Calculated properties

We ran HSE06 with spin–orbit coupling on mobile holes (h⁺) in barium strontium palladium oxide (BaSrPdO3) (space group C2/m, #12) and found that its absolute Seebeck coefficient S(T = 600 K) at doping level N = 1e+18 cm⁻³ is 776 uV/K, its absolute Seebeck coefficient S(T = 600 K) at doping level N = 1e+19 cm⁻³ is 578 uV/K, its absolute Seebeck coefficient S(T = 600 K) at doping level N = 1e+20 cm⁻³ is 380 uV/K and its absolute Seebeck coefficient S(T = 600 K) at doping level N = 1e+21 cm⁻³ is 181 uV/K. When MnFe (space group Pmmn) is calculated with r2SCAN with spin–orbit coupling, the MAE density is 0.054 MJ/m³ and the MCA energy is 0.0042 meV per magnetic atom. We ran r2SCAN with spin–orbit coupling on CB electrons in silver gold indium oxide (AgAuIn2O4) (space group P-6m2, #187) (remark: The undoped crystal's own electrons and holes change the coefficient by 10 μV/K or more up to 10²⁰ per cm³ at 300 K, up to 10²⁰ at 600 K and up to 10²⁰ at 900 K, and the second set's often at heavier doping and lower temperature too. Those values, of which some even have their sign reversed, hang on the overlap, and on giving electrons and holes the same relaxation time. r2SCAN can close a real gap. HSE06 gives these bands a gap of 0.59 eV) and found that its absolute Seebeck coefficient S(T = 900 K) at doping level N = 1e+20 cm⁻³ is -9 uV/K. When YSbO4 (space group C2/c) is calculated with r²SCAN, the m* (hole polaron) is 17 m0. When zirconium iron boride (Zr3Fe7B2) (space group R-3m, #166) is calculated with r2SCAN with spin–orbit coupling, the MAE density is 0.22 MJ/m³ and the MCA energy is 0.031 meV per magnetic atom. We ran r2SCAN+rVV10 on thallium lead mercury chloride (Tl2PbHgCl4) (space group C2/m, #12) and found that its electric field gradient asymmetry η at the thallium nucleus is 0.04, its principal component of the electric field gradient at the mercury site is -2.52 ×10²¹ V/m² and its electric field gradient asymmetry η at the mercury nucleus is 0.73. We ran r2SCAN+rVV10 on MnGa2TeSe3 (space group P1) and found that its Te rms displacement from equilibrium along a, ⟨u_a²⟩^(1/2), at 298 K is 0.108 Å, its rms vibrational amplitude of Te in the b direction at 298 K is 0.110 Å, its rms displacement of Te along c at 298 K is 0.116 Å, its Se rms displacement from equilibrium along a, ⟨u_a²⟩^(1/2), at 298 K is 0.111 Å, its rms vibrational amplitude of Se in the b direction at 298 K is 0.111 Å and its rms displacement of Se along c at 298 K is 0.105 Å. We ran r2SCAN with spin–orbit coupling on GdCd4O(BO3)3 (space group Cm, #8) and found that its Gd orbital moment for magnetization along the b axis is 0.017 Bohr magnetons and its orbital moment of Gd with magnetisation in the [1 0 0.83] direction is 0.016 Bohr magnetons. When the Mössbauer signal from 193Ir nuclei in lanthanum iridium boride (LaIr3B2) (space group P6/mmm, #191) is calculated with r²SCAN, the Ir quadrupole splitting is 1.60 mm/s, the principal component of the electric field gradient at the iridium site is 9.44 ×10²¹ V/m² and the electric field gradient asymmetry η at the iridium nucleus is 0.78. When intermetallic TiIrAl (space group P63/mmc, #194) is calculated with r²SCAN, the principal component of the electric field gradient at the iridium site is 24.5 ×10²¹ V/m² and the electric field gradient asymmetry η at the iridium nucleus is 0.00. When sodium scandium iridium oxide (Na3Sc2IrO6) (space group C2/m, #12) is calculated with r²SCAN, the magnitude of e²qQ/h at the Ir site is 118 MHz and the Ir NQR frequency ν_NQR (highest line) is 58.8 MHz. We ran r²SCAN on the Mössbauer signal from 193Ir nuclei in strontium iridium silver carbide (Sr2IrAgC) (space group P4/mmm, #123) and found that its Ir quadrupole splitting is -13.84 mm/s, its principal component of the electric field gradient at the iridium site is -89.8 ×10²¹ V/m² and its electric field gradient asymmetry η at the iridium nucleus is 0.00. We ran r2SCAN+rVV10 shifted to the HSE06 gap on HgRuF5 (space group C2/c) and found that its α_dir(589 nm) is 16 per μm. We ran r²SCAN on Ca3Rh2Ge3O12 garnet (evaluated at temperature T = 600 K) and found that its frequency below which phonons contribute 50% of κL in 100 nm grains is 86 cm^-1 and its frequency below which phonons contribute 90% of κL in 100 nm grains is 205 cm^-1. When Gd2Ni7 (space group R-3m) is calculated with r²SCAN, the first (lowest) plasmon energy is 10.40 eV. We ran r2SCAN+rVV10 on a bilayer with palladium disulfide on top of PtSeTe and found that its interlayer binding energy per unit area is 17.73 meV/Å² and its interface dipole is 0.075 eV. We ran r2SCAN+U on AgFeO4 (space group P-1) and found that its theoretical direct band gap is 0.20 eV. When B on the P site (B_P) in zinc-blende BP (space group F-43m, #216) is calculated with HSE06 (remark: further charges may be stable), the transition level ε(0/-1) measured from the VBM is 0.56 eV, the transition level ε(0/-1) measured down from the CBM is 1.41 eV, the transition level ε(-1/-2) measured from the VBM is 1.04 eV and the transition level ε(-1/-2) measured down from the CBM is 0.93 eV. When LaNiPtSn2 (space group P4/nmm) is calculated with r²SCAN, the principal component of the electric field gradient at the platinum site is -3.94 ×10²¹ V/m² and the electric field gradient asymmetry η at the platinum nucleus is 0.00. When lanthanum iridium sulfide (La5IrS4) (space group I4/m, #87) is calculated with r2SCAN+rVV10, the principal component of the electric field gradient at the iridium site is -35.6 ×10²¹ V/m², the electric field gradient asymmetry η at the iridium nucleus is 0.00, the magnitude of e²qQ/h at the Ir site is 702 MHz and the Ir NQR frequency ν_NQR (highest line) is 351 MHz. We ran r2SCAN with spin–orbit coupling on sodium iron fluoride (NaFeF4) (space group P21/c, #14) and found that its MAE density is 0.0088 MJ/m³ and its MCA energy is 0.0042 meV per magnetic atom. We ran r2SCAN shifted to the HSE06 gap on silver titanium fluoride (Ag3TiF9) (space group Cc, #9) and found that its α_dir(589 nm) is 13 per μm. We ran r²SCAN on HgVTeO6 (space group C2/c, #15) and found that its principal component of the electric field gradient at the mercury site is -50.2 ×10²¹ V/m², its electric field gradient asymmetry η at the mercury nucleus is 0.41, its magnitude of e²qQ/h at the Hg site is 470 MHz and its Hg NQR frequency ν_NQR (highest line) is 241 MHz. When the O self-interstitial (O_i) in γ-TaON (under the most favorable growth conditions for the defect) is calculated with r2SCAN with HSE06 band edges, the defect formation energy at mid-gap is 2.19 eV.